In5GaPSbAs4 (Cm); revPBE (remark: doubtful: it includes the strain energy of another functional's geometry); energy of mixing from In5GaPSb5 and In5GaPAs5 in the Cm structure 15.28 meV/atom